Computed values

YSeO3F (P2_1/c, #14), hydrogen-on-oxygen substitution (H(O)) (3-fold site), 1 in 12 by r2SCAN+rVV10 (remark: doubtful: the result may have an error that comes from the set-up or the analysis) -> highest spin magnetic moment among all atomic sites 0.188 Bohr magnetons
HfVBi (I4/mmm, #139) by DFT-PBEsol (remark: doubtful: the cell and its end members may not have kept one structure) -> mixing energy relative to V2Bi and Hf2Bi in the I4/mmm structure -14.78 meV/atom
RbCo3O6, (010) film, about 13 Å thick (on the ordered crystal's own axes), with Rh for the outermost Co by DFT-r2SCAN -> highest spin magnetic moment among all atomic sites 0.553 Bohr magnetons
gupeiite (Fe3Si), molybdenum-on-iron substitution (Mo(Fe)) (next to 4 Fe and 4 Si), 16.7% Mo by DFT-PBEsol -> density of states N(E) averaged over approximately EF ± 0.4 eV 0.903 states/eV per atom, spin polarization near EF 7.63 %, net spin magnetic moment per cell 7.45 Bohr magnetons, highest spin magnetic moment among all atomic sites 2.223 Bohr magnetons